a free-standing (101) film of 8 cation layers cut from polar orthorhombic (Pca21) HfO2, polar axis c, with 2 × (O replaced by 2 F) on each face per 36 Å² cell / PBEsol on r2SCAN+rVV10 geometries (remark: not checked against measurements; it may have no barrier to the lower form; only metastable) / vacuum level step across the film (positive-polarization side minus negative-polarization side): -1.48 eV